formula	system	method	remark	C 1s core ionization energy (relative to the vacuum level of the surface with no adsorbate, calibrated using one experimental peak) [eV]
amorphous SiO$_{2}$ with a surface Si-CH$_{3}$ density of 4.1 nm⁻²	C atom (in a molecule with no bond to the surface; bonded to 3 H and N; one of 4 alike) of intact adsorbed Zr(NEtMe)4, coverage 0.69 per nm²	PBEsol ΔSCF on r2SCAN+rVV10 geometries	its lab check passed, but had no case like this; one small patch, and a learned potential made the glass	290.00